Calculated properties

We ran ωB97M-V//ωB97X-D3(BJ) on dissociative ionization of gaseous SbOCl into SbCl + O⁺ + 2 e⁻ by electron impact (remark: not checked against measurements) and found that its thermodynamic threshold (T = 0 K) is 18.13 eV.
We ran CCSD(T)//ωB97X-D3(BJ) on the gas-phase dissociative ionization e⁻ + GeMe2F → GeMe2⁺ + F + 2 e⁻ (remark: not checked against measurements) and found that its thermodynamic threshold (T = 0 K) is 12.31 eV.